Pb₂MgBr₆ in #164; WC; hole effective mass m_h* harmonically averaged over directions 1.357 m₀